First-principles data

We ran DFT (r2SCAN) on Rb2K4Co2O5 [P42/mnm] and found that its largest spin moment on one atom is 2.450 μB.

We ran DFT-PBEsol on YGdO3 [P3m1] and found that its largest spin moment on one atom is 6.774 μB.

When VNb2O7 [Cm] is calculated with DFT (r2SCAN), the largest spin moment on one atom is 1.060 μB.

We ran DFT-PBEsol on NiO [Cmcm] and found that its largest spin moment on one atom is 1.223 μB. Experiment gives NiO (Fm-3m) an ordered moment of 1.77 μB (for Ni).